Hf2CoPt9 (P4/mmm) was studied in DFT (r2SCAN), where its nearest neighbours (Co–Pt) equals 2.76 Å, its nearest neighbours (Pt–Pt) equals 2.76 Å and its nearest neighbours (Hf–Pt) equals 2.78 Å. LaPtGe2 (Immm) was studied in DFT (r2SCAN), where its nearest neighbours (Ge–Ge) equals 2.46 Å, its nearest neighbours (Pt–Ge) equals 2.52 Å and its nearest neighbours (La–Ge) equals 3.09 Å.